Computed values

- Be2 P3 Sb1 Sn2 (C2, No. 5): r2SCAN meta-GGA E_form -0.19 eV/atom
- Hg4STe3 (R3m): HSE06 hybrid DFT calculated bandgap 0.00 eV
- Br3 Zn1 (C2, No. 5): GGA-PBEsol ε_s 6.2
- Au3 K1 Na2 P1 Sb1 (R3m, No. 160), under biaxial strain of +0.8% in the (0001) plane: HSE06 hybrid DFT V/N 25.7 Å³ per atom
- Mg1 O2 (Immm, No. 71): MACE-MPA-0 (machine-learned potential) V/N 9.9 Å³ per atom
- LaTaPO (P4/nmm): GGA-PBEsol unit-cell parameter a 3.979 Å, unit-cell parameter c 9.180 Å, theoretical density 8.383 g/cc, average nearest-neighbour interatomic distance 2.453 Å
- wurtzite CdSe (P6₃mc, No. 186), -1% uniaxial strain parallel to [11̄00]: HSE06 hybrid DFT calculated bandgap 1.53 eV; vs lab value: unstrained CdSe (wurtzite, P63mc): band gap 1.73 eV (at Γ)
- Ca1 S2 Sr1 (P4/mmm, No. 123), under biaxial strain of +1.5% in the (001) plane: WC energy difference ΔE with respect to the unstrained lattice 4.284 meV per atom, mean biaxial stress (tension positive) 1.967 GPa
- In2 Mg1 O6 Zn2 (R3m, No. 160): HSE06 hybrid DFT theoretical density 5.704 g/cc, average nearest-neighbour interatomic distance 2.003 Å, unit-cell parameter a 3.414 Å, unit-cell parameter c 41.58 Å, ⟨d_NN⟩ (Mg site, 4-fold coordination) 2.013 Å
- K2NiF4-type Ca2SiO4 (I4/mmm), +0.8% uniaxial strain along [110]: GGA-PBEsol calculated minimum direct energy gap 5.067 eV
- LaTiNiAs2 (I-4m2): PET-OMat-S (machine-learned potential) arithmetic mean of the Voigt and Reuss shear moduli 33.00 GPa, Young's modulus E in the Hill approximation 87.86 GPa, elastic stiffness c11 135.7 GPa, elastic stiffness c12 75.45 GPa, elastic stiffness c13 64.64 GPa, elastic stiffness c33 107.8 GPa
- Mo1 Nb1 W4 (P1̄, No. 2): BEEF-vdW V/N 16.4 Å³ per atom
- Be1 Cd1 S1 Se1 (P4̄m2, No. 115): GGA-PBEsol average electron effective mass 0.18 m_e
- Cd2 Hg1 Te4 Zn1 (Pm, No. 6): Stillinger-Weber (force field) S-wave velocity of the polycrystalline material 1.719 km/s, Debye temperature Θ_D from the average sound velocity 179.6 K
- N3 Ru1 Zr2 (P3̄m1, No. 164): GGA-PBEsol electronic DOS in a window of about ±0.2 eV centered on the Fermi energy 0.325 states/eV per atom, arithmetic mean of the Voigt and Reuss shear moduli 169.4 GPa, Young's modulus E in the Hill approximation 426.5 GPa, elastic stiffness c11 543.4 GPa, elastic stiffness c12 191.2 GPa, elastic stiffness c13 187.8 GPa
- Hg1 S2 Sn1 (P6₃mc, No. 186): HSE06 hybrid DFT calculated bandgap 0.96 eV
- Mo3Co (Pm-3n): MACE-MPA-0 (machine-learned potential) lowest optical-branch frequency at the BZ center (negative for an imaginary mode) 105.9 1/cm
- Ca2Co3Au (R-3m): PBEsol+DMFT largest local d moment surviving at long times in the paramagnet 0.949 μ_B, maximum short-time (τ = 0) d-shell moment 1.594 μ_B, mass enhancement factor 3.370
- Hf2 S2 Se1 Te1 (P3m1, No. 156): rVV10 elastic stiffness c33 43.01 GPa, elastic stiffness c44 10.12 GPa, Poisson's ratio from the Hill-averaged bulk and shear moduli 0.241
- B2 Pb1 Se4 (I422, No. 97): GGA-PBEsol V/N 21.5 Å³ per atom
- NbZn2Mg (P4/mmm): GGA-PBEsol electronic DOS in a window of about ±0.2 eV centered on the Fermi energy 0.454 states/eV per atom, mean magnitude of the group velocity on the Fermi surface 4.445 10⁵ m/s, arithmetic mean of the Voigt and Reuss shear moduli 67.35 GPa, Young's modulus E in the Hill approximation 168.0 GPa, elastic stiffness c11 178.2 GPa, elastic stiffness c12 58.60 GPa
- AgCd2GaTe4 (I-42m): r2SCAN meta-GGA (remark: without LO-TO splitting) highest optical phonon frequency at Γ 194 1/cm
- Pb1 Te1 (P6₃/mmc, No. 194), -0.8% uniaxial strain parallel to [112̄0]: DFT-LDA energy difference ΔE with respect to the unstrained lattice 0.136 meV per atom, uniaxial stress (+ tensile, − compressive) -0.209 GPa
- α-SnSe (Pnma, No. 62), [010]–[100] shear strain: +2.25%: r²SCAN+rVV10 energy difference ΔE with respect to the unstrained lattice 0.735 meV per atom, σ_shear 0.377 GPa